Computed values

Compound & Space group & Case & Method & Result \\
\hline
AgPN2 & I-42d & - & DFT (r2SCAN) & static dielectric constant κ 11.2 \\
NiRh$_4$Zn$_5$ & #123 & - & DFT (r2SCAN) & dimensionless electron–phonon coupling (EPC) strength λ 0.16; proportion of the total e-ph coupling strength λ carried by the three lowest-lying branches 29 %; superconducting transition temperature 0.00 K; superconducting Tc from anisotropic theory 0.00 K; renormalized Sommerfeld coefficient γ$_0$(1 + λ$_{ep}$) 11 mJ/(K² mol of formula units); sum of the spin-up and spin-down DOS at the Fermi energy 0.41 per eV per atom \\
Ca$_3$VN$_3$ & #63 & - & DFT (r2SCAN) & α$_e$ 1.45; electron-polaron binding energy E$_b$ 75 meV; polaronic electron mass 1.3 m₀; effective LO phonon energy ħω_LO 51 meV \\
Ba$_6$CeO$_8$ & #225 & - & DFT (r2SCAN) & highest phonon frequency ω$_{max}$ 507 1/cm; average phonon wavenumber 192 1/cm; first-moment Debye temperature 369 K; widest phononic band gap 53 1/cm; zero-point vibrational energy (ZPVE) 35.7 meV per atom; specific heat at constant volume at 298 K 0.313 kJ/(kg K) \\
W$_3$Mo & #225 & - & DFT (r2SCAN) & highest phonon frequency ω$_{max}$ 250 1/cm; average phonon wavenumber 174 1/cm; first-moment Debye temperature 334 K; widest phononic band gap 22 1/cm; zero-point vibrational energy (ZPVE) 32.4 meV per atom; specific heat at constant volume at 298 K 0.145 kJ/(kg K) \\
GeNb2O6 & R3 & - & DFT (r2SCAN) & maximum TSM electromechanical coupling k² 2.5 %; largest effective e$_{31}$ of a substrate-clamped film 0.88 C m⁻²; highest piezoelectric harvester figure of merit 1.6 GPa \\
LaY3S6 & P21/m & - & HSE06+SOC & intrinsic carrier concentration at 900 K 5.8e+14 cm^-3 \\
Sm(SeO$_3$)Cl & #62 & - & DFT (r2SCAN) & rms displacement u$_{rms}$ of Cl along [100] at T = 298 K 0.137 Å; rms displacement of Cl along the b axis at 298 K 0.219 Å; rms thermal displacement of Cl atoms parallel to c at 298 K 0.128 Å; rms displacement u$_{rms}$ of O along [100] at T = 298 K 0.147 Å; rms displacement of O along the b axis at 298 K 0.118 Å; rms thermal displacement of O atoms parallel to c at 298 K 0.134 Å \\
wurtzstannite CZTS & - & - & DFT (r2SCAN) & 1D RMS atomic displacement (Sn, 0 K) 3.8 pm; 1D RMS atomic displacement (Sn, 300 K) 9.1 pm \\
brownmillerite Sr$_2$MnGaO$_5$ & - & T = 600 K & r²SCAN+U & 3rd-order/2nd-order force ratio in percent for thermal displacements with classical statistics 24; percentage contribution of four-phonon processes to the scattering of heat-carrying phonons 17; percentage of κ$_{lat}$ carried by phonon coherences 30 \\
YAl$_3$N$_4$ & #8 & - & DFT (r2SCAN) & temperature derivative of the conduction band minimum energy at 300 K without thermal expansion -0.27 meV/K; ZPR_c at fixed lattice constants -132 meV; electron–phonon renormalisation of the conduction band minimum at 300 K with fixed lattice parameters -179 meV \\
RuNbO$_4$ & #109 & - & DFT (r2SCAN) & Ru RMS displacement per axis at 0 K 0.029 Å; Nb RMS displacement per axis at 0 K 0.034 Å; O RMS displacement per axis at 0 K 0.053 Å \\